Simulation summary

When trigonal Cs7Sc4VS12 [P3m1] (start: r²SCAN) is calculated with derived from DFT (r²SCAN), the band gap of the r2SCAN run from which G0W0 starts is 1.74 eV. We ran r²SCAN+rVV10 on monoclinic TiAuZnSb [Cm] (remark: the magnetic order is undecided) and found that its magnetic moment is 0.00 μB/atom. When monoclinic Y4O5 [C2] is calculated with r²SCAN+rVV10, the formation energy is -3.57 eV/atom. When hexagonal Sc4Zr5S9 [P-6m2] is calculated with r²SCAN+rVV10, the mean voltage with Li down to 0.05 V is 0.25 V, the capacity for Li down to 0.05 V is 522 mAh/g and the change of volume with Li down to 0.05 V is 95 %.